* BaMg3Ga [I4mm]: r2SCAN enthalpy of formation -0.19 eV per atom
* kappa-Zr9Mo4O3: r2SCAN specific surface energy of the easiest face in its most favourable termination 1.84 J m⁻², work function ϕ of the energetically favoured termination of the easiest-to-form crystal face 3.46 eV
* hexagonal Co2Ge [P63/mmc], (0001) surface: r2SCAN (remark: perhaps lowered by a distortion) surface energy 1.24 J m⁻²
* La2FeGaO6 [P21/c]: r2SCAN maximum on-site magnetic moment 3.82 μB, magnetic energy difference ΔE = E_other − EFM (lowest-energy other order) -227 meV per magnetic atom
* HgCd4S5 [R3m]: a search for surface states (r2SCAN+rVV10) (remark: may differ on a face or cut of like energy) theoretical intrusion of empty surface bands into the bulk gap 0.00 eV, theoretical in-gap extent of occupied surface states above the bulk VBM 0.00 eV, theoretical part of the energy gap Eg taken up by surface states 0.00 eV
* kesterite Cu2BeSnSe4, bromine interstitial: r2SCAN, against HSE06's band edges donor ionization energy 0.74 eV, energy of the defect's acceptor level (E_VBM = 0) 1.20 eV, trap depth of the deepest defect level, relative to the nearest band edge 0.46 eV
* tetragonal CaMgAl3 intermetallic [I-4m2, no. 119], (112) surface: r2SCAN surface energy 0.89 J m⁻²
* orthorhombic CuMnVO4 (copper manganese vanadium oxide) [Cmcm, no. 63]: r2SCAN shear modulus 42 GPa, elastic modulus 114 GPa
* tetragonal Ba4TiNb9O18 (barium titanium niobium oxide) [P4/mmm, no. 123]: r2SCAN cell volume per atom 13.2 Å³/atom
* monoclinic Dy5Se7 (dysprosium selenide) [C2/m, no. 12]: a learned potential, on slabs that it relaxed and DFT didn't area-weighted surface energy of the Wulff shape (MLIP-relaxed slabs, no DFT relaxation) 0.73 J m⁻², fractional contribution of the dominant facet family to the Wulff surface area, using MLFF-relaxed rather than DFT-relaxed slabs 41 %, equilibrium morphology flatness from MLFF-optimised slabs without DFT re-optimisation 1.151, equilibrium morphology elongation (slabs optimised with an ML potential, not with DFT) 1.05, Wulff shape sphericity (MLIP-relaxed slabs, no DFT relaxation) 0.89
* cubic Li2AuSn intermetallic [F-43m, no. 216]: r2SCAN net magnetic moment μ 0.00 μB per atom
* monoclinic HfTi3TaN4 (hafnium titanium tantalum nitride) [Cm, no. 8]: r2SCAN net magnetic moment μ 0.00 μB per atom